First-principles data

CuMnO2 (P-1), -2% uniaxial strain along [100] by vdW-DF2 → electron effective mass 1.16 m_e
Si3GeS8 (I-42m, No. 121) by r2SCAN+rVV10 → electron effective mass 0.58 m_e
C4Cl6Ge2O4Ru (P21/c), at 4 GPa by r2SCAN+rVV10 → electron effective mass 5.31 m_e
K2TeO2F4 (I4/m, No. 87) by mBJ → electron effective mass 2.25 m_e
PdGeS2Se (C2/m, No. 12) by revTPSS → electron effective mass 0.39 m_e
Rb2KNaCu2Sb2 (Pm), on the lattice of Rb2KNaCu2As2 by DFT-PBEsol → electron effective mass 0.39 m_e
Zn5CdSTe3Se2 (Pm, No. 6) by DFT-r2SCAN → electron effective mass 0.13 m_e
Ba3HfGeO7 (I4mm) by DFT-r2SCAN → electron effective mass 0.62 m_e